Formula, Symmetry, Case, Functional, Remark, Result, expt.
β-AgI, -, cell and ions relaxed in r2SCAN+rVV10, "G0W0 and the Wannier-Mott model, for the lowest exciton, which may be dark or indirect", with the binding by the Wannier–Mott model, "calculated Eg,opt 3.05 eV", "band gap = 2.8 eV (wurtzite, 300 K)"
YBi2FeO6, R3, -, r2SCAN+SOC, -, m_orb(Fe) for M ∥ [−0.18 −0.21 1] 0.015 μB; m_orb(Fe) for M ∥ [−0.17 1 0.02] 0.016 μB, -
SmVO3, P2_1/c, -, r2SCAN+U, -, max. spin moment in a sphere (excl. 4f moments) 1.48 μB; mean spin-splitting energy over the uppermost 1 eV of the occupied bands 0.013 eV; average spin splitting within 1 eV above the conduction band minimum 0.016 eV; stabilization energy of the best altermagnetic state over the best competing magnetic state 5.2 meV per magnetic atom, -
Ga2Te2S, Cc, -, r2SCAN+rVV10, -, root mean square displacement (RMSD) of Ga along the crystallographic a axis at 298 K 0.116 Å; b-axis RMS displacement of Ga at 298 K 0.111 Å; rms thermal displacement of Ga atoms parallel to c at 298 K 0.112 Å; root mean square displacement (RMSD) of Te along the crystallographic a axis at 298 K 0.111 Å; b-axis RMS displacement of Te at 298 K 0.107 Å; rms thermal displacement of Te atoms parallel to c at 298 K 0.103 Å, -